Computed values

Task: estimate the r2SCAN+rVV10 result for Tl₂BiSbS₄ (space group Imma).
Answer: thallium 6s occupation number per atom 1.9, DOS-weighted average of E − EF over occupied Tl 6s states -4.89 eV, thallium 6p occupation number per atom 1.0, bismuth 6s occupation number per atom 2.0, DOS-weighted average of E − EF over occupied Bi 6s states -10.77 eV and bismuth 6p occupation number per atom 2.2

Task: estimate the r2SCAN+rVV10 result for K₃Y₃PaS₈ (space group R3̄m).
Answer: average Bader charge of K 0.82 e, average Bader charge of Y 2.04 e, average Bader charge of Pa 2.23 e and average Bader charge of S -1.35 e

Q: What does r2SCAN+rVV10 give for K₂Pt(SH)₆ (space group P3̄)?
A: The sulfur 3p occupation number per atom is 4.6 and the centroid of the occupied S 3p PDOS (E_VBM = 0) is -2.33 eV.

Q: What does r²SCAN give for BaGa₄Ge₃ (space group P4/mmm)?
A: The interband imaginary permittivity ε″ at 3 eV is 22 and the interband imaginary permittivity ε″ at 5 eV is 5.3.

Q: What does r²SCAN give for Y₂Ni₂Zn (space group C2/c)?
A: The interband imaginary permittivity ε″ at 0.5 eV is 78, the interband imaginary permittivity ε″ at 0.75 eV is 58, the interband imaginary permittivity ε″ at 1 eV is 40, the interband imaginary permittivity ε″ at 1.25 eV is 32, the interband imaginary permittivity ε″ at 1.5 eV is 25 and the interband imaginary permittivity ε″ at 2 eV is 19.

Q: What does HSE06 give for CaPbVCl₆ (space group P3̄1c)?
A: The calculated bandgap is 3.61 eV.

Task: estimate the r2SCAN+rVV10 result for Cr₂TaSe₆ (space group C2/m).
Answer: site-projected magnetic moment of Cr 2.76 μ_B and site-projected magnetic moment of Ta 0.09 μ_B

Q: What does r2SCAN+rVV10 give for SrPrCuSe₃ (space group Pnma)?
A: The me* is 0.62 mₑ.